Simulation summary

crystal & system & functional & remark & binding energy of the C 1s photoemission line (zero at the Fermi level, calibrated using one measured line) [eV] \\
\hline
bare cubic TaN(100), distorted & C atom (bonded to 2 F and C, and to Ta of the surface; C-F 1.37 to 1.47 Å, C-C 1.51 Å, C-surface Ta 2.28 Å) of intact adsorbed hexafluorobutadiene, coverage 0.65 per nm² & RPBE ΔSCF on r2SCAN+rVV10 geometries & its lab check passed, but had no case like this; the thin slab distorts; the surface is metastable, as it has a lower form; the slab is probably too thin, so it may be 0.4 eV off; at best metastable, as a reacted form is lower & 288.10 \\